Relaxed structures from a DFT study of these cases:
- an O vacancy with added 2 H near the interface of amorphous Al2O3 on β-Ga2O3(-201)
- an O vacancy near the interface of amorphous Al2O3 on β-Ga2O3(-201)

They can include metastable forms and reference structures, such as a clean host or a free molecule. Learned potentials proposed many of the starting structures, and made any amorphous part.

A periodic cell (Al48Ga60H2O161, charge +4), relaxed in r2SCAN:
271
Lattice="10.5862 0 0 0.3246 10.5813 0 0 0 25.3893" pbc="T T T"
Al 0.469 9.924 0.025
Ga 5.982 8.671 0.128
Ga 3.696 6.646 0.199
Ga 9.893 2.251 0.341
Ga 7.838 0.133 0.418
Ga 1.704 4.228 0.422
O 3.386 4.851 0.832
O 5.455 6.939 0.805
O 0.995 2.676 1.098
O 6.223 4.007 1.14
O 0.409 5.508 1.079
O 7.604 9.075 1.061
O 4.772 9.937 1.105
O 9.597 0.464 1.191
O 3.889 1.901 1.229
O 8.401 6.128 1.162
O 6.657 1.419 1.263
O 2.632 7.669 1.285
O 10.494 8.483 1.316
O 1.857 10.421 1.316
O 8.845 3.374 1.428
Ga 6.479 5.871 1.999
Ga 4.355 3.746 2.062
Ga 3.226 9.263 2.133
Ga 2.09 1.59 2.213
Ga 1.051 7.163 2.204
Ga 8.706 8.015 2.175
Ga 5.081 0.781 2.387
Ga 7.277 2.895 2.445
Ga 9.399 4.939 2.458
Ga 10.853 10.103 2.623
O 4.967 5.284 3.13
O 2.791 3.184 3.18
O 7.147 7.34 3.173
O 3.329 0.371 3.291
O 5.518 2.515 3.32
O 7.681 4.63 3.347
O 9.915 6.707 3.258
O 4.282 8.198 3.449
O 1.512 8.812 3.386
O 0.642 1.068 3.502
O 2.068 6.04 3.457
O 9.274 9.434 3.479
O 6.439 10.263 3.53
O 8.308 1.784 3.607
O 10.52 3.948 3.6
Ga 3.805 6.479 3.898
Ga 1.675 4.344 4.026
Ga 6.003 8.526 3.97
Ga 7.793 0.11 4.1
Ga 10.003 2.267 4.089
Ga 3.223 0.504 5.12
Ga 9.786 6.869 5.099
Ga 5.398 2.648 5.153
Ga 7.568 4.766 5.17
Ga 1.435 8.916 5.193
O 4.892 0.981 5.755
O 7.067 3.104 5.795
O 9.255 5.228 5.763
O 3.692 6.594 5.844
O 0.844 7.3 5.821
O 3.062 9.454 5.83
O 1.497 4.474 5.924
O 5.893 8.72 5.894
O 10.843 10.13 5.928
O 7.693 0.283 5.97
O 2.093 1.682 5.982
O 9.857 2.39 5.971
O 4.247 3.822 5.954
O 6.444 5.961 5.96
O 8.658 8.034 5.976
Ga 0.501 1.129 6.845
Ga 9.247 9.61 6.835
Ga 2.696 3.241 6.937
Ga 10.292 4.146 6.933
Ga 4.879 5.374 6.905
Ga 1.944 6.178 6.884
Ga 7.08 7.49 6.938
Ga 4.176 8.327 6.866
Ga 6.266 10.494 6.94
Ga 8.115 2.035 7.012
O 9.39 0.709 7.933
O 0.902 2.889 7.95
O 3.118 5.003 7.967
O 0.377 5.667 8.046
O 5.319 7.133 7.962
O 2.653 7.671 7.973
O 7.494 9.264 7.966
O 4.722 9.884 8.018
O 6.583 1.435 8.055
O 8.764 3.551 8.066
O 3.679 2.193 8.232
O 5.894 4.347 8.229
O 8.11 6.481 8.248
O 1.423 0.074 8.345
O 10.3 8.674 8.361
Ga 3.213 0.502 8.74
Ga 5.383 2.655 8.707
Ga 7.597 4.795 8.742
Ga 1.564 8.824 8.728
Ga 9.809 6.894 8.778
Ga 10.318 10.565 9.482
Ga 0.685 3.203 9.721
Ga 2.956 5.219 9.805
Ga 5.136 7.3 9.798
Ga 7.285 9.477 9.768
O 2.372 3.561 10.382
O 4.63 5.648 10.44
O 6.803 7.81 10.415
O 0.141 1.483 10.468
O 1.059 9.337 10.527
O 3.07 0.65 10.632
O 5.213 2.784 10.588
O 7.476 4.963 10.628
O 1.806 6.451 10.64
O 3.928 8.47 10.612
O 8.932 9.956 10.566
O 5.847 0.069 10.662
O 10.148 4.296 10.662
O 9.662 7.065 10.675
H 10.204 1.814 11.263
Ga 3.435 2.484 11.566
Ga 5.689 4.545 11.647
Ga 7.828 6.724 11.626
Ga 4.617 9.974 11.626
Ga 1.427 0.256 11.73
Ga 0.274 5.827 11.674
H 8.377 10.57 11.712
Ga 6.201 1.598 11.779
Ga 8.645 3.924 11.835
Ga 2.513 7.82 11.774
Ga 10.086 8.707 11.766
O 7.024 3.154 12.418
O 7.637 0.378 12.615
O 1.948 1.853 12.607
O 9.741 2.514 12.618
O 4.13 3.945 12.626
O 10.699 10.327 12.64
O 4.634 1.161 12.733
O 6.338 6.059 12.671
O 8.505 8.19 12.696
O 2.844 9.569 12.697
O 1.299 4.725 12.832
O 9.123 5.505 12.785
O 0.72 7.593 12.809
O 5.667 8.904 12.831
O 3.491 6.811 12.998
Ga 0.809 3.061 13.373
Ga 9.274 0.934 13.46
Ga 2.988 5.112 13.488
Ga 5.191 7.239 13.5
Ga 7.323 9.307 13.484
Al 4.608 1.232 14.548
Al 2.763 9.735 14.503
Al 9.12 5.574 14.614
Al 0.559 7.687 14.682
O 6.288 1.697 14.884
O 4.423 10.157 14.928
O 8.648 3.907 14.981
O 1.262 0.294 15.116
O 10.76 6.015 15.112
O 9.024 1.034 15.219
O 0.71 2.922 15.174
O 2.145 8.262 15.233
Al 6.984 3.301 15.28
O 5.683 4.532 15.341
O 2.863 5.05 15.281
O 7.97 6.711 15.338
O 5.304 7.392 15.331
O 7.239 9.52 15.277
O 3.502 2.342 15.38
O 9.933 8.797 15.431
Al 1.834 1.732 16.014
Al 6.401 6.146 16.046
Al 7.169 0.651 16.169
Al 9.698 2.829 16.194
Al 4.03 3.922 16.172
Al 5.481 9.067 16.205
Al 10.422 10.396 16.258
Al 1.362 5.211 16.485
Al 8.434 8.242 16.454
O 7.711 2.526 16.804
O 5.56 0.165 17.028
O 10.62 1.451 17.128
Al 2.288 8.364 17.082
O 10.487 4.208 17.185
O 1.443 6.82 17.348
O 6.711 8.074 17.341
O 3.909 9.091 17.278
O 8.655 10.337 17.283
O 2.643 4.215 17.46
O 6.951 5.262 17.459
O 0.988 9.555 17.464
O 2.546 1.081 17.56
O 5.076 3.507 17.726
O 9.289 7.189 17.721
Al 4.03 0.176 17.948
Al 6.925 3.442 18.224
Al 1.009 0.52 18.345
Al 8.264 5.902 18.436
Al 0.307 7.388 18.744
Al 3.786 4.114 18.781
Al 7.785 0.446 18.95
Al 10.247 4.058 18.938
O 8.489 4.18 18.989
O 6.668 1.859 19.137
Al 6.61 8.208 19.157
O 10.67 5.716 19.566
O 2.102 7.906 19.565
O 4.378 0.433 19.67
O 4.164 5.569 19.666
O 4.909 8.324 19.714
O 0.506 2.808 19.823
O 7.491 6.759 19.757
O 7.547 9.553 19.757
O 9.184 0.645 19.908
O 10.299 8.556 19.946
O 1.189 0.145 19.981
O 3.485 2.903 20.015
Al 3.588 7.172 20.144
Al 5.221 2.041 20.271
Al 1.947 3.026 20.844
Al 4.421 9.699 20.811
O 5.835 3.709 20.89
Al 1.241 9.082 20.867
Al 9.078 9.54 20.94
Al 10.551 1.228 20.958
Al 5.037 5.285 21.33
Al 0.323 5.787 21.329
Al 7.989 6.46 21.446
O 1.661 4.624 21.664
O 9.247 5.202 21.849
O 4.085 6.837 21.815
O 2.922 9.384 21.766
O 5.433 1.456 21.955
O 1.566 1.785 21.971
O 0.932 7.296 21.987
O 8.662 7.992 21.962
O 10.615 10.195 21.951
O 6.402 6.211 22.096
O 5.553 9.294 22.092
O 9.508 2.177 22.24
O 8.158 10.523 22.322
Al 5.623 3.109 22.742
O 4.295 4.356 22.715
Al 6.173 0.044 22.754
Al 5.486 7.619 22.844
Al 8.905 3.7 22.906
Al 9.261 0.627 23.239
Al 2.665 4.732 23.16
O 7.2 3.68 23.466
Al 3.109 9.383 23.564
Al 1.747 1.694 23.696
Al 0.996 7.347 23.729
Al 8.634 8.26 23.712
O 6.924 7.938 24.01
O 3.064 0.504 24.099
O 2.081 3.383 24.149
O 2.205 6.099 24.213
O 9.886 7.015 24.243
O 4.272 8.131 24.2
O 1.531 8.928 24.267
O 0.242 1.009 24.373
O 5.275 2.401 24.39
O 9.765 4.112 24.421
O 9.41 9.71 24.424
O 6.212 10.481 24.508
O 8.266 1.661 24.679
Al 4.496 0.959 25.128
Al 6.822 2.865 25.12
Al 9.594 5.634 25.293

A periodic cell (Al48Ga60H2O161, charge +3, net moment 1 μB), relaxed in r2SCAN:
271
Lattice="10.5862 0 0 0.3246 10.5813 0 0 0 25.3893" pbc="T T T"
Al 0.465 9.934 0.022
Ga 5.979 8.676 0.124
Ga 3.691 6.652 0.194
Ga 9.889 2.257 0.338
Ga 7.834 0.138 0.415
Ga 1.697 4.233 0.426
O 3.379 4.856 0.838
O 5.452 6.943 0.803
O 0.988 2.682 1.105
O 6.219 4.013 1.15
O 0.403 5.515 1.08
O 7.601 9.081 1.063
O 4.769 9.94 1.11
O 9.596 0.468 1.191
O 3.885 1.904 1.236
O 8.398 6.134 1.163
O 6.655 1.421 1.272
O 2.63 7.671 1.288
O 10.492 8.487 1.317
O 1.854 10.425 1.319
O 8.838 3.377 1.429
Ga 6.474 5.875 2
Ga 4.35 3.749 2.067
Ga 3.225 9.265 2.136
Ga 2.086 1.593 2.216
Ga 1.049 7.165 2.207
Ga 8.703 8.018 2.173
Ga 5.08 0.783 2.391
Ga 7.274 2.897 2.454
Ga 9.396 4.941 2.457
Ga 10.851 10.105 2.623
O 4.964 5.287 3.133
O 2.787 3.186 3.186
O 7.144 7.343 3.171
O 3.325 0.371 3.294
O 5.514 2.518 3.327
O 9.912 6.708 3.26
O 7.681 4.632 3.353
O 1.509 8.814 3.388
O 0.64 1.069 3.507
O 2.067 6.038 3.459
O 4.28 8.196 3.451
O 9.272 9.435 3.479
O 6.44 10.261 3.532
O 8.309 1.782 3.607
O 10.52 3.948 3.597
Ga 3.802 6.479 3.908
Ga 1.673 4.344 4.039
Ga 6.001 8.525 3.976
Ga 7.793 0.109 4.107
Ga 10.001 2.27 4.095
Ga 3.219 0.499 5.125
Ga 9.786 6.863 5.104
Ga 5.395 2.647 5.164
Ga 7.57 4.761 5.181
Ga 1.433 8.911 5.198
O 4.892 0.973 5.744
O 7.071 3.094 5.789
O 9.261 5.219 5.759
O 3.693 6.585 5.849
O 0.848 7.291 5.815
O 3.063 9.445 5.825
O 1.498 4.464 5.933
O 5.892 8.712 5.894
O 10.843 10.123 5.934
O 7.697 0.275 5.973
O 2.1 1.673 6.002
O 9.861 2.387 5.975
O 4.242 3.817 5.963
O 6.442 5.954 5.966
O 8.659 8.024 5.985
Ga 0.5 1.127 6.848
Ga 9.249 9.601 6.85
Ga 10.29 4.145 6.95
Ga 4.881 5.363 6.924
Ga 1.941 6.169 6.891
Ga 4.175 8.32 6.87
Ga 6.26 10.492 6.935
Ga 8.11 2.033 7.026
Ga 2.703 3.233 6.969
Ga 7.082 7.475 6.952
O 9.394 0.704 7.935
O 6.571 1.428 8.04
O 0.906 2.882 7.966
O 3.113 4.995 7.98
O 0.373 5.673 8.042
O 5.315 7.129 7.969
O 2.65 7.664 7.968
O 7.489 9.25 7.957
O 4.713 9.879 8.012
O 8.759 3.554 8.053
O 5.896 4.332 8.235
O 3.701 2.181 8.257
O 8.109 6.457 8.262
O 1.414 0.056 8.369
O 10.297 8.668 8.377
Ga 3.217 0.494 8.773
Ga 5.404 2.645 8.767
Ga 7.593 4.773 8.784
Ga 9.803 6.886 8.803
Ga 1.568 8.791 8.766
Ga 10.068 0.005 9.47
Ga 0.699 3.201 9.747
Ga 7.2 9.467 9.742
Ga 2.939 5.21 9.825
Ga 5.121 7.307 9.812
O 2.392 3.542 10.398
O 4.609 5.661 10.442
O 6.805 7.791 10.406
O 0.15 1.487 10.494
O 1.042 9.331 10.539
O 8.91 9.969 10.506
O 5.797 0.071 10.606
O 5.256 2.836 10.645
O 10.142 4.307 10.639
O 1.794 6.452 10.649
O 3.91 8.484 10.61
O 3.055 0.654 10.655
O 7.429 4.935 10.667
O 9.662 7.069 10.693
H 10.182 1.819 11.271
H 8.59 10.523 11.289
Ga 3.47 2.476 11.624
Ga 4.627 10.007 11.639
Ga 6.352 1.626 11.737
Ga 5.64 4.602 11.691
Ga 0.25 5.795 11.688
Ga 7.83 6.724 11.668
Ga 1.427 0.266 11.775
Ga 8.593 3.848 11.799
Ga 2.519 7.817 11.788
Ga 10.116 8.669 11.832
O 1.954 1.858 12.64
O 9.733 2.513 12.64
O 4.097 3.978 12.649
O 10.677 10.327 12.618
O 7.595 0.418 12.662
O 4.692 1.197 12.719
O 6.314 6.115 12.68
O 8.497 8.214 12.685
O 2.842 9.569 12.715
O 6.902 3.354 12.768
O 1.287 4.713 12.838
O 9.105 5.472 12.782
O 0.738 7.571 12.842
O 5.669 8.929 12.82
O 3.495 6.82 13.011
Ga 9.212 0.917 13.435
Ga 0.793 3.052 13.409
Ga 2.958 5.135 13.515
Ga 5.183 7.291 13.526
Ga 7.33 9.387 13.46
Al 4.629 1.233 14.548
Al 2.783 9.726 14.528
Al 6.864 3.412 14.609
Al 9.115 5.545 14.631
Al 0.581 7.655 14.722
O 6.288 1.754 14.933
O 4.444 10.162 14.929
O 8.564 3.891 15.002
O 1.272 0.28 15.12
O 10.759 5.981 15.121
O 9.049 1.006 15.211
O 0.681 2.927 15.204
O 5.641 4.568 15.237
O 2.175 8.242 15.247
O 2.846 5.051 15.301
O 7.977 6.712 15.325
O 5.316 7.409 15.349
O 7.243 9.539 15.27
O 3.491 2.338 15.359
O 9.962 8.781 15.422
Al 1.815 1.735 16.025
Al 6.41 6.112 15.986
Al 7.245 0.726 16.169
Al 9.61 2.781 16.238
Al 4.036 3.909 16.15
Al 5.533 9.09 16.21
Al 10.456 10.377 16.237
Al 1.341 5.173 16.499
Al 8.436 8.308 16.468
O 5.601 0.188 17.041
O 7.906 2.352 16.98
O 0.078 1.417 17.123
Al 2.325 8.337 17.099
O 10.457 4.193 17.195
O 1.445 6.803 17.348
O 3.939 9.098 17.281
O 8.689 10.252 17.26
O 6.928 5.259 17.421
O 6.729 8.11 17.354
O 2.63 4.188 17.463
O 1.017 9.52 17.464
O 2.574 1.075 17.554
O 5.077 3.517 17.68
O 9.283 7.194 17.716
Al 4.066 0.19 17.944
Al 6.956 3.413 18.12
Al 1.046 0.486 18.323
Al 8.215 5.924 18.403
Al 0.29 7.396 18.721
Al 3.8 4.116 18.759
Al 7.783 0.5 18.895
Al 10.211 4.081 18.942
O 8.458 4.227 18.997
Al 6.615 8.249 19.149
O 6.633 1.893 19.157
O 10.682 5.731 19.567
O 2.118 7.923 19.557
O 4.372 0.446 19.679
O 4.17 5.568 19.666
O 7.477 6.789 19.744
O 4.916 8.337 19.723
O 7.543 9.603 19.743
O 0.477 2.842 19.846
O 9.163 0.669 19.903
O 10.302 8.573 19.935
O 1.179 0.165 19.975
O 3.488 2.923 20.013
Al 3.599 7.177 20.133
Al 5.221 2.059 20.288
Al 1.941 3.047 20.831
Al 4.414 9.711 20.809
Al 10.537 1.256 20.934
O 5.82 3.715 20.95
Al 1.238 9.099 20.853
Al 9.067 9.574 20.906
Al 5.031 5.293 21.342
Al 0.324 5.802 21.321
Al 7.985 6.476 21.422
O 1.661 4.639 21.67
O 9.244 5.221 21.85
O 4.082 6.852 21.813
O 2.914 9.402 21.767
O 8.655 8.011 21.941
O 10.606 10.218 21.939
O 5.415 1.466 21.978
O 1.567 1.805 21.964
O 0.929 7.311 21.985
O 6.404 6.227 22.093
O 5.539 9.308 22.101
O 9.5 2.193 22.245
O 8.15 10.53 22.33
Al 6.165 0.056 22.755
Al 5.614 3.128 22.756
O 4.293 4.391 22.757
Al 5.484 7.63 22.837
Al 8.899 3.719 22.904
Al 9.261 0.636 23.227
Al 2.654 4.743 23.166
O 7.198 3.695 23.485
Al 3.107 9.393 23.559
Al 1.743 1.704 23.685
Al 0.99 7.36 23.724
Al 8.631 8.28 23.687
O 6.923 7.952 24.005
O 3.059 0.514 24.103
O 2.071 3.39 24.155
O 2.193 6.111 24.22
O 9.879 7.031 24.238
O 4.269 8.138 24.201
O 1.53 8.939 24.269
O 0.241 1.019 24.372
O 5.272 2.414 24.406
O 9.762 4.125 24.423
O 9.41 9.72 24.421
O 6.208 10.491 24.515
O 8.263 1.669 24.686
Al 4.492 0.969 25.13
Al 6.824 2.875 25.126
Al 9.59 5.65 25.288

A periodic cell (Al48Ga60H2O161, charge +2), relaxed in r2SCAN:
271
Lattice="10.5862 0 0 0.3246 10.5813 0 0 0 25.3893" pbc="T T T"
Al 0.464 9.943 0.025
Ga 5.976 8.684 0.126
Ga 3.687 6.66 0.201
Ga 9.884 2.266 0.341
Ga 7.831 0.147 0.416
Ga 1.693 4.242 0.431
O 3.376 4.864 0.84
O 5.45 6.949 0.802
O 0.984 2.689 1.104
O 0.4 5.524 1.081
O 7.599 9.088 1.06
O 4.767 9.948 1.112
O 9.593 0.476 1.19
O 3.88 1.912 1.239
O 6.212 4.022 1.155
O 8.393 6.141 1.164
O 6.651 1.43 1.273
O 2.624 7.683 1.29
O 10.489 8.496 1.318
O 1.851 10.434 1.32
O 8.826 3.387 1.424
Ga 6.467 5.882 2.008
Ga 4.345 3.757 2.073
Ga 3.22 9.274 2.145
Ga 2.079 1.602 2.221
Ga 1.044 7.176 2.216
Ga 8.697 8.028 2.178
Ga 5.075 0.79 2.4
Ga 7.267 2.904 2.462
Ga 9.387 4.949 2.463
Ga 10.844 10.114 2.627
O 4.955 5.297 3.135
O 2.777 3.197 3.182
O 7.136 7.353 3.171
O 3.319 0.379 3.297
O 5.505 2.525 3.33
O 9.904 6.718 3.26
O 7.671 4.641 3.353
O 4.278 8.2 3.448
O 1.502 8.824 3.392
O 0.631 1.079 3.503
O 2.063 6.043 3.455
O 9.264 9.446 3.476
O 6.44 10.265 3.53
O 8.308 1.783 3.602
O 10.516 3.949 3.588
Ga 3.795 6.487 3.921
Ga 1.665 4.352 4.047
Ga 5.994 8.533 3.989
Ga 7.788 0.115 4.125
Ga 9.995 2.276 4.109
Ga 3.211 0.505 5.133
Ga 9.772 6.877 5.109
Ga 5.38 2.655 5.173
Ga 7.555 4.772 5.187
Ga 1.42 8.922 5.207
O 4.889 0.973 5.735
O 9.254 5.224 5.739
O 7.063 3.097 5.771
O 0.841 7.295 5.802
O 3.059 9.446 5.816
O 1.485 4.472 5.932
O 3.68 6.594 5.853
O 5.88 8.72 5.899
O 10.828 10.136 5.934
O 7.692 0.283 5.985
O 2.082 1.684 5.985
O 9.848 2.393 5.98
O 4.221 3.831 5.95
O 6.424 5.967 5.962
O 8.642 8.046 5.971
Ga 0.492 1.134 6.862
Ga 4.859 5.376 6.93
Ga 1.924 6.176 6.904
Ga 4.163 8.33 6.891
Ga 9.241 9.607 6.872
Ga 8.094 2.047 7.036
Ga 2.687 3.24 6.968
Ga 10.269 4.158 6.961
Ga 7.067 7.492 6.954
Ga 6.25 10.505 6.958
O 9.39 0.717 7.954
O 6.548 1.45 8.023
O 0.893 2.882 7.958
O 8.719 3.591 8.024
O 3.096 5.001 7.989
O 0.354 5.686 8.02
O 5.303 7.134 7.982
O 2.627 7.678 7.957
O 7.478 9.257 7.97
O 4.697 9.89 8.003
O 3.689 2.175 8.229
O 5.872 4.334 8.21
O 8.108 6.474 8.232
O 1.413 0.062 8.356
O 10.285 8.672 8.364
Ga 3.208 0.498 8.782
Ga 5.38 2.656 8.775
Ga 7.551 4.816 8.775
Ga 9.796 6.892 8.811
Ga 1.553 8.801 8.772
Ga 10.057 0.022 9.501
Ga 0.732 3.165 9.754
Ga 5.137 7.281 9.849
Ga 7.215 9.413 9.778
Ga 2.94 5.196 9.855
O 2.412 3.512 10.393
O 6.826 7.742 10.428
O 0.203 1.458 10.521
O 4.617 5.633 10.457
O 1.043 9.321 10.53
O 8.916 9.955 10.516
O 5.822 0.055 10.6
O 5.214 2.815 10.631
O 10.104 4.234 10.578
O 3.913 8.463 10.62
O 3.062 0.634 10.652
O 7.419 4.938 10.651
O 1.769 6.408 10.668
O 9.679 7.058 10.677
Ga 8.42 3.29 11.216
H 10.266 1.807 11.349
H 8.593 10.501 11.307
Ga 3.493 2.453 11.646
Ga 4.645 10.011 11.643
Ga 6.441 1.657 11.662
Ga 5.652 4.581 11.744
Ga 10.74 5.698 11.69
Ga 7.879 6.621 11.738
Ga 1.437 0.248 11.79
Ga 2.5 7.79 11.792
Ga 10.12 8.635 11.846
O 9.761 2.461 12.607
O 10.687 10.297 12.623
O 7.595 0.406 12.674
O 4.715 1.18 12.702
O 1.971 1.839 12.656
O 4.066 3.975 12.652
O 6.31 6.102 12.715
O 8.486 8.225 12.665
O 2.861 9.562 12.717
O 6.784 3.342 12.779
O 1.268 4.685 12.827
O 9.162 5.597 12.809
O 5.661 8.922 12.829
O 0.773 7.597 12.855
O 3.489 6.809 13.018
Ga 9.22 0.902 13.426
Ga 0.768 3.03 13.395
Ga 7.326 9.382 13.449
Ga 2.927 5.127 13.507
Ga 5.176 7.284 13.529
Al 4.654 1.238 14.523
Al 2.804 9.723 14.521
Al 6.867 3.417 14.563
Al 9.137 5.542 14.599
Al 0.597 7.65 14.705
O 4.462 10.17 14.942
O 6.303 1.757 14.959
O 8.564 3.889 15.014
O 1.288 0.266 15.128
O 0.195 5.981 15.143
O 9.059 0.996 15.209
O 0.687 2.915 15.2
O 5.647 4.563 15.246
O 2.194 8.238 15.244
O 2.848 5.046 15.299
O 7.998 6.703 15.341
O 7.255 9.531 15.267
O 3.509 2.333 15.355
O 5.33 7.405 15.355
O 9.982 8.772 15.424
Al 1.831 1.732 16.012
Al 6.425 6.096 15.973
Al 4.05 3.908 16.139
Al 7.27 0.719 16.159
Al 9.62 2.78 16.228
Al 5.556 9.087 16.208
Al 10.469 10.371 16.233
Al 1.35 5.179 16.494
Al 8.451 8.293 16.454
O 7.941 2.325 17.02
O 5.631 0.175 17.064
O 0.094 1.407 17.124
Al 2.343 8.336 17.076
O 10.473 4.188 17.198
O 3.954 9.095 17.287
O 8.709 10.241 17.258
O 6.928 5.259 17.427
O 1.476 6.803 17.367
O 6.746 8.111 17.358
O 2.643 4.192 17.463
O 1.033 9.507 17.471
O 2.592 1.073 17.551
O 5.086 3.512 17.686
O 9.3 7.196 17.723
Al 4.085 0.189 17.938
Al 6.967 3.414 18.115
Al 1.067 0.479 18.312
Al 8.217 5.934 18.397
Al 0.306 7.408 18.718
Al 3.811 4.12 18.754
Al 7.791 0.518 18.872
Al 10.219 4.092 18.938
O 8.467 4.242 19.002
Al 6.626 8.263 19.143
O 6.637 1.906 19.171
O 10.696 5.739 19.571
O 2.122 7.929 19.591
O 4.373 0.453 19.681
O 4.178 5.571 19.674
O 7.484 6.8 19.744
O 4.926 8.341 19.73
O 7.548 9.62 19.739
O 9.158 0.68 19.907
O 0.476 2.857 19.858
O 10.307 8.582 19.938
O 1.179 0.177 19.971
O 3.494 2.935 20.02
Al 3.609 7.182 20.134
Al 5.224 2.067 20.29
Al 1.945 3.058 20.832
Al 4.417 9.718 20.808
Al 10.537 1.27 20.925
Al 1.242 9.11 20.853
Al 9.067 9.591 20.895
O 5.823 3.722 20.966
Al 5.036 5.301 21.348
Al 0.33 5.811 21.321
Al 7.99 6.488 21.418
O 1.666 4.649 21.677
O 4.087 6.86 21.818
O 2.917 9.419 21.773
O 9.247 5.233 21.854
O 8.655 8.024 21.94
O 10.609 10.232 21.939
O 5.412 1.475 21.985
O 1.572 1.817 21.967
O 0.925 7.318 21.997
O 6.41 6.237 22.094
O 5.541 9.318 22.104
O 9.501 2.205 22.248
O 8.151 10.54 22.334
Al 6.166 0.066 22.757
Al 5.615 3.137 22.763
O 4.297 4.405 22.77
Al 5.487 7.639 22.837
Al 8.899 3.731 22.905
Al 9.264 0.645 23.224
Al 2.656 4.754 23.172
O 7.2 3.705 23.494
Al 3.108 9.405 23.562
Al 1.743 1.714 23.687
Al 0.988 7.37 23.731
Al 8.63 8.291 23.685
O 6.923 7.961 24.007
O 3.059 0.525 24.109
O 2.071 3.401 24.159
O 2.194 6.122 24.226
O 9.876 7.042 24.245
O 4.27 8.15 24.204
O 1.531 8.949 24.273
O 0.241 1.028 24.374
O 5.273 2.423 24.412
O 9.762 4.136 24.425
O 9.412 9.729 24.421
O 6.207 10.5 24.517
O 8.261 1.676 24.688
Al 4.492 0.978 25.137
Al 6.825 2.885 25.135
Al 9.587 5.659 25.293
